Calculated properties

## coherent epitaxial Co film on Fe(100)
DFT (PBEsol) results
remark: the same calculation in r2SCAN+rVV10 missed its lab check on wetting
energy per atom to add monolayer 1 from the unstrained bulk metal (negative if it wets): -0.10 eV
energy per atom to add monolayer 2 from the unstrained bulk metal: 0.13 eV
energy per atom to add monolayer 3 from the unstrained bulk metal: 0.05 eV
change in surface energy from the first monolayer, against the bulk metal: -0.20 J/m²
binding energy per atom of the first monolayer against free atoms (positive if bound): 5.92 eV
energy per atom to bury the first monolayer under the substrate's top layer: 0.00 eV

## pseudomorphic Os on Zn(0001)
RPBE results
remark: the same calculation in r2SCAN+rVV10 missed its lab check on wetting
energy per atom to add monolayer 1 from the unstrained bulk metal (negative if it wets): 1.31 eV
energy per atom to add monolayer 2 from the unstrained bulk metal: 0.06 eV
energy per atom to add monolayer 3 from the unstrained bulk metal: -0.05 eV
change in surface energy from the first monolayer, against the bulk metal: 3.39 J/m²
binding energy per atom of the first monolayer against free atoms (positive if bound): 6.28 eV
energy per atom to bury the first monolayer under the substrate's top layer: -0.61 eV